| Compound | System | Method | Remark | Result |
|---|---|---|---|---|
| (110)-oriented W with a (2×1) superstructure of O in threefold hollows (one O per two surface W atoms) | reaction Hf(NMe2)4 → C8H23HfN4* + H* (by C-H scission, on the surface's metal atoms; Hf(NMe2)4 = tetrakis(dimethylamido)hafnium), cell footprint 1.13 nm², gas pressure set to 10 Pa | transition-state theory on rev-vdW-DF2//r2SCAN+rVV10 | this method missed its lab check on sticking probabilities; assumes that the H is carried off; the adsorbed molecule has a nearly broken bond; with estimated vibrations | log10(net TOF / s⁻¹) at 150 °C, without competing reactions 4.1; log10(net TOF / s⁻¹) at 250 °C, without competing reactions 4.1; log10(net TOF / s⁻¹) at 350 °C, without competing reactions 4.0; log10(net TOF / s⁻¹) at 450 °C, without competing reactions 4.0 |
| a-SiO2 (4.1 OH/nm²) | reaction O-H* + HfCp(NMe2)3 → O-Hf(C5H5)(NMe2)2* + HNMe2 (HfCp(NMe2)3 = (cyclopentadienyl)tris(dimethylamido)hafnium) at a full inhibitor layer of pivalic acid (bound by tBuCOOH + OH* → C5H9O2* + H2O; 2.8 per nm²), cell footprint 1.45 nm², gas pressure set to 10 Pa | transition-state theory on HSE06-D3(BJ)//r2SCAN+rVV10 | not checked against measurements; a spectator ligand has slipped on or left its metal; one patch of a glass that a learned potential made; the slab has a lower form; with estimated vibrations | log10(net TOF / s⁻¹) at 150 °C, without competing reactions -15.2; log10(net TOF / s⁻¹) at 250 °C, without competing reactions -13.5; log10(net TOF / s⁻¹) at 350 °C, without competing reactions -12.3 |
| β-Si3N4(0001) surface with OH and NH densities of 6.0 and 6.0 nm⁻², respectively | reaction O-H* + RuCp2 → O-Ru(C5H5)* + CpH (RuCp2 = bis(cyclopentadienyl)ruthenium), cell footprint 1.50 nm², gas pressure set to 10 Pa | transition-state theory on r2SCAN+rVV10 | this method missed its lab check on sticking probabilities; the slab has a lower form | log10(net TOF / s⁻¹) at 150 °C, without competing reactions -19.5; log10(net TOF / s⁻¹) at 250 °C, without competing reactions -14.7; log10(net TOF / s⁻¹) at 350 °C, without competing reactions -11.5; log10(net TOF / s⁻¹) at 450 °C, without competing reactions -9.3 |
| bare (0001) face of ruthenium | reaction Ru(dmpd)2 → C14H21Ru* + H* (by C-H scission; Ru(dmpd)2 = bis(2,4-dimethylpentadienyl)ruthenium) at a full inhibitor layer of butanethiol (bound by BuSH → C4H9S* + ½ H2; 5.7 per nm²), less one molecule per cell,, cell footprint 1.57 nm², gas pressure set to 10 Pa | transition-state theory on rev-vdW-DF2//r2SCAN+rVV10 | not checked against measurements; a product has no bond to the surface, and might desorb; an unconfirmed saddle; with estimated vibrations | log10(net TOF / s⁻¹) at 150 °C, without competing reactions -31.7; log10(net TOF / s⁻¹) at 250 °C, without competing reactions -26.2; log10(net TOF / s⁻¹) at 350 °C, without competing reactions -22.4 |
| a-HfO2 (6.7 OH/nm²) | reaction [I]* + Hf(NMe2)4 → NMe2* + [I]Hf(NMe2)3 (Hf(NMe2)4 = tetrakis(dimethylamido)hafnium) at a full inhibitor layer of iodoethane (bound by EtI → C2H5* + I*; 1.7 per nm²), less one molecule per cell,, cell footprint 1.19 nm², gas pressure set to 10 Pa | transition-state theory on optB88-vdW//r2SCAN+rVV10 | not checked against measurements; from a constrained structure, not a true saddle; in the adsorbed product the ligand only bridges to the surface; one patch of a glass that a learned potential made; other bonds change too; the constraint may raise the top; the separated products may be too high; with estimated vibrations | log10(net TOF / s⁻¹) at 150 °C, without competing reactions -2.4; log10(net TOF / s⁻¹) at 250 °C, without competing reactions -2.9; log10(net TOF / s⁻¹) at 350 °C, without competing reactions -3.4 |
| a-Al2O3 (7.2 OH/nm²) | reaction [C2H5S]* + Mo(CO)6 → [C2H5S]Mo(CO)5* + CO at a full inhibitor layer of ethanethiol (bound by EtSH + OH* → C2H5S* + H2O; 4.5 per nm²), cell footprint 1.11 nm², gas pressure set to 10 Pa | transition-state theory on ωB97M-V//r2SCAN+rVV10 | not checked against measurements; one patch of a glass that a learned potential made; the slab has a lower form; with estimated vibrations | log10(net TOF / s⁻¹) at 150 °C, without competing reactions -8.4; log10(net TOF / s⁻¹) at 250 °C, without competing reactions -6.8; log10(net TOF / s⁻¹) at 350 °C, without competing reactions -5.6 |
| bare (111) face of copper | reaction [C5HF6O2]* + Ru(tmm)(CO)3 → [C5HF6O2]Ru(tmm)(CO)2* + CO (Ru(tmm)(CO)3 = tricarbonyl(trimethylenemethane)ruthenium) at a full inhibitor layer of hexafluoroacetylacetone (enol) (bound by Hhfac → C5HO2F6* + ½ H2; 2.7 per nm²), cell footprint 1.48 nm², gas pressure set to 10 Pa | transition-state theory on r2SCAN+rVV10 | not checked against measurements; an unconfirmed saddle; the separated products may be too high; with estimated vibrations | log10(net TOF / s⁻¹) at 150 °C, without competing reactions -24.4; log10(net TOF / s⁻¹) at 250 °C, without competing reactions -19.9; log10(net TOF / s⁻¹) at 350 °C, without competing reactions -16.8 |
| bare TiN(100) | reaction Ru(PhEt)(Et-chd) → Ru(PhEt)* + Et-chd* (Ru(PhEt)(Et-chd) = (1-ethyl-1,4-cyclohexadiene)(ethylbenzene)ruthenium) at a full inhibitor layer of butanal (bound by butanal → C4H7O* + ½ H2; 5.6 per nm²), less one molecule per cell,, 1.78 nm² cell, gas at 10 Pa | transition-state theory on rev-vdW-DF2//r2SCAN+rVV10 | not checked against measurements; a structure isn't fully relaxed; from a constrained structure, not a true saddle; the final products' energy is unknown; with estimated vibrations | log10(net TOF / s⁻¹) at 150 °C, without competing reactions -57.5; log10(net TOF / s⁻¹) at 250 °C, without competing reactions -46.7; log10(net TOF / s⁻¹) at 350 °C, without competing reactions -39.4 |
| bare Mo(110) | reaction MoOF4 → MoOF4* (between the inhibitors) at a full inhibitor layer of butanethiol (bound by BuSH → C4H9S* + ½ H2; 5.9 per nm²), less one molecule per cell,, 1.54 nm² cell, gas at 10 Pa | transition-state theory on r2SCAN+rVV10 | not checked against measurements; from a constrained structure, not a true saddle; other bonds change too; the adsorbed precursor is ionized, so this holds only at about one per cell; the inhibitors move aside, over an unknown barrier; the top may be a constrained point on the way into the layer; with estimated vibrations | log10(net TOF / s⁻¹) at 250 °C, without competing reactions 4.2; log10(net TOF / s⁻¹) at 400 °C, without competing reactions 4.2; log10(net TOF / s⁻¹) at 550 °C, without competing reactions 4.1 |
| Cu2O(100) with 5.6×10¹⁴ cm⁻² bridging OH (copper native oxide model) | reaction [C2H3O2]* + MoCl5 → Cl* + [C2H3O2]MoCl4* at a full inhibitor layer of acetic acid (bound by AcOH + OH* → C2H3O2* + H2O; 5.6 per nm²), cell footprint 1.43 nm², gas pressure set to 10 Pa | transition-state theory on rev-vdW-DF2//r2SCAN+rVV10 | not checked against measurements; from a constrained structure, not a true saddle; its electronic state is in doubt; the product can fall back, so it assumes a further step that takes 1 s; the top may be a constrained point on the way into the layer; with estimated vibrations | log10(net TOF / s⁻¹) at 250 °C, without competing reactions -9.0; log10(net TOF / s⁻¹) at 400 °C, without competing reactions -9.9; log10(net TOF / s⁻¹) at 550 °C, without competing reactions -10.5 |